First-principles data

Calculations on Sn2TiS3Se3 in P3m1 with rVV10 (remark: without LO-TO splitting) yield a highest optical phonon frequency at Γ of 317 cm⁻¹. With PET-OMat-S (machine-learned potential), we obtain for HfPdCuIn in F-43m (remark: without LO-TO splitting) a highest optical phonon frequency at Γ of 153 cm⁻¹. With PBEsol, we obtain for GaAlB3N5 in R3m (+0.75% biaxial strain in the (0001) plane) (remark: without LO-TO splitting) a highest optical phonon frequency at Γ of 1213 cm⁻¹. Calculations on Ta4Cr in I4/m with PBEsol (remark: without LO-TO splitting) yield a highest optical phonon frequency at Γ of 217 cm⁻¹. Calculations on ordered Cd0.75Hg0.25S0.75Se0.25 in P3m1 with r²SCAN (remark: without LO-TO splitting) yield a highest optical phonon frequency at Γ of 286 cm⁻¹. Calculations on ZrCo2P2 in I4/mmm with r²SCAN (remark: without LO-TO splitting) yield a highest optical phonon frequency at Γ of 472 cm⁻¹. Calculations on MgY3O in Pm-3m with LDA (remark: without LO-TO splitting) yield a highest optical phonon frequency at Γ of 391 cm⁻¹. With PET-OMat-S (machine-learned potential), we obtain for Cu2CdSiS2Te2 in C2 (remark: without LO-TO splitting) a highest optical phonon frequency at Γ of 441 cm⁻¹. With SevenNet-l3i5 (machine-learned potential), we obtain for Ta2WGe6 in C222 (remark: without LO-TO splitting) a highest optical phonon frequency at Γ of 248 cm⁻¹. With r²SCAN, we obtain for Na3In3SeS5 in P31m (remark: without LO-TO splitting) a highest optical phonon frequency at Γ of 283 cm⁻¹. With SevenNet-l3i5 (machine-learned potential), we obtain for BaTl2 in Imma (remark: without LO-TO splitting) a highest optical phonon frequency at Γ of 74 cm⁻¹. With LDA, we obtain for FeCo2Pb in Fm-3m (remark: without LO-TO splitting) a highest optical phonon frequency at Γ of 210 cm⁻¹.